* Ga adatom on a free-standing h-BN monolayer with a 21.8° 5-7 grain boundary with B-B bonds, where it lands from above: r2SCAN+rVV10 (remark: this method missed its lab check) height relative to the layer mid-plane (negative below) 2.36 Å
* single Na atom on suspended single-layer 1H-NbS2 with one V_S in the top face, where it lands from above: rev-vdW-DF2 (remark: the same calculation in r2SCAN+rVV10 missed its lab check) height relative to the layer mid-plane (negative below) 3.10 Å
* Rh/1H-MoS2 free-standing monolayer with two adjacent top-face S monovacancies (one Rh atom), where it lands from below: r2SCAN+rVV10 (remark: this method missed its lab check) height relative to the layer mid-plane (negative below) -2.72 Å
* one Al atom on free-standing monolayer 1H-MoSe2 with O in place of one Se of the upper face, at the transition state for passing through: r2SCAN+rVV10 height relative to the layer mid-plane (negative below) -0.77 Å, q_Bader(Al) 2.09 e, Hirshfeld-partitioned spin magnetization on Al 0.07 μB, total spin magnetic moment 1 μB, d_min(Al–Se) 2.23 Å, d_min(Al–Mo) 2.46 Å
* one Mg atom on free-standing monolayer 1T-HfSe2 with one Se vacancy in the upper face, where it lands from above: r2SCAN+rVV10 (remark: this method missed its lab check) height relative to the layer mid-plane (negative below) 2.07 Å
* single Mo atom on suspended single-layer 1H-MoS2 with one V_S in the top face, at the transition state for passing through: r2SCAN+rVV10 height relative to the layer mid-plane (negative below) 0.13 Å, q_Bader(Mo) 0.68 e, Hirshfeld-partitioned spin magnetization on Mo 0.00 μB, total spin magnetic moment 0 μB, shortest Mo–Mo interatomic distance 2.20 Å, d_min(Mo–S) 2.38 Å
* single Ag atom on suspended single-layer GaS with one V_S in the top face, where it lands from above: r2SCAN+rVV10 (remark: this method missed its lab check) height relative to the layer mid-plane (negative below) 2.63 Å
* one Pt atom on a substrate-free 1T-ZrS2 single layer with an isolated S vacancy in the upper atomic plane of S, where it lands from below: r2SCAN+rVV10 (remark: this method missed its lab check) height relative to the layer mid-plane (negative below) -1.33 Å
* one Ga atom on free-standing monolayer 1T-SnS2 with one S vacancy in the upper face, at the transition state for passing through: r2SCAN+rVV10 height relative to the layer mid-plane (negative below) 0.75 Å, q_Bader(Ga) 0.31 e, Hirshfeld-partitioned spin magnetization on Ga 0.05 μB, total spin magnetic moment 1 μB, d_min(Ga–Sn) 2.48 Å, ΔE_def(sheet) 1.58 eV
* single Ne atom on free-standing single-layer 1H-MoS2 with a monovacancy in the upper S plane, in its physisorption well on the upper side: r2SCAN+rVV10 height above the sheet's mid-plane 3.63 Å, off-center distance from the middle of the defect, parallel to the surface 0.07 Å, q_Bader(Ne) -0.02 e, minimum guest-to-sheet neon–molybdenum distance r_min 4.02 Å, minimum guest-to-sheet neon–sulfur distance r_min 3.63 Å, displacement of the most displaced sheet atom 0.01 Å
* one Fe atom on free-standing monolayer 1T-HfSe2 with one Se vacancy in the upper face, where it lands from above: r2SCAN+rVV10 (remark: this method missed its lab check) height relative to the layer mid-plane (negative below) 1.79 Å
* single Co atom on suspended single-layer GaS with one V_S in the top face, at its deepest site: r2SCAN+rVV10 height relative to the layer mid-plane (negative below) 0.10 Å, q_Bader(Co) -0.33 e, Hirshfeld-partitioned spin magnetization on Co 0.81 μB, total spin magnetic moment 1 μB, d_min(Co–Ga) 2.27 Å
* single V atom on freestanding monolayer h-BN with one N vacancy, at the transition state for passing through: r2SCAN+rVV10 (remark: the top is a crossing of two electronic states) height relative to the layer mid-plane (negative below) -0.54 Å, q_Bader(V) 1.16 e, Hirshfeld-partitioned spin magnetization on V 1.25 μB, total spin magnetic moment 2 μB, d_min(V–B) 1.87 Å, d_min(V–N) 1.87 Å
* one Fe atom on a substrate-free 1T-PtS2 single layer with an isolated S vacancy in the upper atomic plane of S, where it lands from above: r2SCAN+rVV10 (remark: this method missed its lab check) height relative to the layer mid-plane (negative below) 1.25 Å
* one Nb atom on free-standing monolayer h-BN with a single N vacancy, at the transition state for passing through: r2SCAN+rVV10 height relative to the layer mid-plane (negative below) 0.44 Å, q_Bader(Nb) 1.31 e, Hirshfeld-partitioned spin magnetization on Nb 0.96 μB, total spin magnetic moment 2 μB, d_min(Nb–B) 1.99 Å, d_min(Nb–N) 2.00 Å
* one lithium atom on free-standing monolayer 1H-WSe2 with oxygen in place of one selenium of the upper face, where it lands from above: r2SCAN+rVV10 (remark: this method missed its lab check) height relative to the layer mid-plane (negative below) 2.68 Å
* one Na atom on free-standing monolayer 1H-MoTe2 with O in place of one Te of the upper face, where it lands from above: r2SCAN+rVV10 (remark: this method missed its lab check) height relative to the layer mid-plane (negative below) 3.21 Å
* single Mo atom on suspended single-layer GaS with one V_S in the top face, at its deepest site: r2SCAN+rVV10 height relative to the layer mid-plane (negative below) 0.10 Å, q_Bader(Mo) 0.17 e, Hirshfeld-partitioned spin magnetization on Mo 1.28 μB, total spin magnetic moment 2 μB, d_min(Mo–Ga) 2.45 Å, d_min(Mo–S) 2.61 Å
* single Ru atom on suspended single-layer 1H-MoS2 with one V_S in the top face, at the transition state for passing through: r2SCAN+rVV10 height relative to the layer mid-plane (negative below) -0.57 Å, q_Bader(Ru) 0.09 e, Hirshfeld-partitioned spin magnetization on Ru 0.49 μB, total spin magnetic moment 0 μB, d_min(Ru–Mo) 2.14 Å, d_min(Ru–S) 2.23 Å
* one W atom on free-standing monolayer 1H-WSe2 with one W vacancy, where it lands from above: r2SCAN+rVV10 (remark: this method missed its lab check) height relative to the layer mid-plane (negative below) 0.00 Å
* one oxygen atom on free-standing single-layer hexagonal BN containing a single nitrogen vacancy, the relaxed defect's two sides differ, and one is called the upper, where it lands from above: r2SCAN+rVV10 height above the sheet's mid-plane 0.08 Å, q_Bader(O) -1.66 e, magnetic moment in the PAW sphere of O 0.03 μB, minimum guest-to-sheet oxygen–boron distance r_min 1.44 Å, displacement of the most displaced sheet atom 0.74 Å, net magnetic moment 1 μB
* single Cu atom on free-standing monolayer 1H-WS2 with a V_WS3 vacancy complex (one W and three neighbouring S, cut from the upper face), where it lands from above: r2SCAN+rVV10 (remark: this method missed its lab check) height relative to the layer mid-plane (negative below) -0.20 Å
* one Pb atom on free-standing monolayer 1H-MoS2 with a vacancy of one Mo and three of its S neighbours (cut from the upper face), at the transition state for passing through: r2SCAN+rVV10 height relative to the layer mid-plane (negative below) -0.79 Å, q_Bader(Pb) 0.57 e, Hirshfeld-partitioned spin magnetization on Pb 0.00 μB, total spin magnetic moment 0 μB, d_min(Pb–S) 2.52 Å, d_min(Pb–Mo) 2.79 Å
* single Ti atom on suspended single-layer 1H-TaS2 with one V_S in the top face, where it lands from below: rev-vdW-DF2 (remark: the same calculation in r2SCAN+rVV10 missed its lab check) height relative to the layer mid-plane (negative below) -2.25 Å
* one Mn atom on free-standing monolayer GaS with one S vacancy in the upper face, where it lands from above: r2SCAN+rVV10 (remark: this method missed its lab check) height relative to the layer mid-plane (negative below) 2.70 Å
* one cobalt atom on free-standing monolayer 1H-WSe2 with oxygen in place of one selenium of the upper face, where it lands from above: r2SCAN+rVV10 (remark: this method missed its lab check) height relative to the layer mid-plane (negative below) 2.62 Å
* one Sn atom on free-standing monolayer 1H-WSe2 with one W vacancy, at its deepest site: r2SCAN+rVV10 height relative to the layer mid-plane (negative below) 0.00 Å, q_Bader(Sn) 1.33 e, Hirshfeld-partitioned spin magnetization on Sn 0.06 μB, total spin magnetic moment 2 μB, d_min(Sn–Se) 2.64 Å
* single Mo atom on free-standing monolayer 1H-WSe2 with a V_WSe3 vacancy complex (one W and three neighbouring Se, cut from the upper face), where it lands from below: r2SCAN+rVV10 (remark: this method missed its lab check) height relative to the layer mid-plane (negative below) -0.77 Å
* single Pd adatom on a free-standing h-BN monolayer containing a single N vacancy, where it lands from above: r2SCAN+rVV10 (remark: this method missed its lab check) height relative to the layer mid-plane (negative below) 1.52 Å
* Cr/1H-WS2 free-standing monolayer with two adjacent top-face S monovacancies (one Cr atom), where it lands from above: r2SCAN+rVV10 (remark: this method missed its lab check) height relative to the layer mid-plane (negative below) 2.06 Å
* one Co atom on free-standing monolayer 1T-HfSe2 with one Se vacancy in the upper face, where it lands from below: r2SCAN+rVV10 (remark: this method missed its lab check) height relative to the layer mid-plane (negative below) -1.13 Å
* Ta adatom on a free-standing h-BN monolayer with a 21.8° 5-7 grain boundary with B-B bonds, where it lands from below: r2SCAN+rVV10 (remark: this method missed its lab check) height relative to the layer mid-plane (negative below) -1.39 Å